Calculated properties

We ran r²SCAN+rVV10 on perovskite (SrTiO3)_8 containing 4 substitutional Ca at Sr positions ((001) layer, ε_biaxial = 0%, one quasi-random configuration, SG Pm, pseudocubic setting with a ≤ b) (remark: not checked against measurements; the perovskite cell's tilts and polarity may come from its cation order; for one orientation of the dopants; omits the quantum motion that keeps real SrTiO3 non-polar; includes local shifts around the defects) and found that its average polar shift of Ti in the a direction is 0.127 angstrom, its average polar displacement of Ti along b is 0.025 angstrom and its average polar shift of Ti in the c direction is 0.000 angstrom.

We ran PBEsol on the hcp Ru(0001) / 7.2 N atoms per nm² / CsCl-type RuAl(110) junction (bottom-up layer order, 15:8 surface-cell ratio, up to 2% applied strain, close-packed rows parallel) (remark: the same calculation in r2SCAN missed its lab check; an idealized interface; a lower structure may exist) and found that its W_sep,min is 3.45 J/m².

When the gas-phase reaction HfCp2Cl2 → HfCpCl2 + Cp is calculated with r²SCAN-D4//PBE0-D3(BJ) (remark: not checked against measurements), the bond dissociation enthalpy (BDE) at 298 K is 358.8 kJ mol⁻¹.

We ran PBEsol (partly with r²SCAN force constants) + T-matrix and Boltzmann transport on interstitial Mg in zinc-blende GaAs [F-43m] (charge +2, no free-carrier scattering, 1e20 defects/cm³) (remark: the same calculation in r2SCAN missed its lab check on dopants that give free carriers; the defect's scattering is probably a little low) and found that its average phonon-defect relaxation rate 1/τ at 0.5 THz, force-constant change only is 0.0072 ns⁻¹, its average phonon-defect relaxation rate 1/τ at 1 THz, force-constant change only is 0.18 ns⁻¹, its average phonon-defect relaxation rate 1/τ at 1.5 THz, force-constant change only is 3.3 ns⁻¹, its average phonon-defect relaxation rate 1/τ at 2 THz, force-constant change only is 34 ns⁻¹, its average phonon-defect relaxation rate 1/τ at 3 THz, force-constant change only is 71 ns⁻¹ and its average phonon-defect relaxation rate 1/τ at 4 THz, force-constant change only is 91 ns⁻¹.

We ran RPBE//r²SCAN+rVV10 on the reaction phenol → C6H5O* + H* (by C-H scission, with the H going to the surface's N) on bare TiN(100) (1.16 nm² cell) (remark: not checked against measurements) and found that its ΔE, separated reactants → adsorbed products is 1.25 eV.

When the (10-10) 180° domain wall in wurtzite AlP (zigzag IDB*) is calculated with HSE06 on r²SCAN+rVV10 geometries (remark: not checked against measurements; small changes of the gap are unreliable), the theoretical band gap (of a single domain, on the supercell's k-mesh) is 2.71 eV, the theoretical band gap (with the walls, on the supercell's k-mesh) is 2.67 eV, the valence-band edge shift with respect to the single domain is 0.01 eV and the conduction band minimum relative to that of a single domain is -0.02 eV.

When the aluminum self-interstitial in Al3Cu2 [P-3m1, trigonal] is calculated with r2SCAN (remark: this method missed its lab check on diffusion in compounds), the in-plane migration energy E_m (⊥ c) is 0.65 eV, the sum of defect formation energy and basal-plane migration barrier, stoichiometric crystal at 300 °C is 2.11 eV, the c-axis migration barrier is 0.72 eV and the defect formation energy plus migration barrier along the c axis, stoichiometric crystal at 300 °C is 2.18 eV.

We ran r2SCAN on the silicon–oxygen complex (Si(Zr)–O(i)) in baddeleyite (zirconium oxide) (most favourable atomic arrangement for each defect charge) (remark: not checked against measurements) and found that its charge-state -2 relaxation volume, Fermi level pinned to the valence band edge is -1.8 Å³, its relaxation volume for q = -2, E_F at the CBM is -2.1 Å³, its ∂E^f/∂ε_biax, (001) plane, tensile ε > 0, q = -2, E_F = VBM is 35 meV/% and its formation energy strain slope, uniaxial tension ∥ [100], q = -2, E_F − E_VBM = 0 is -26 meV/%.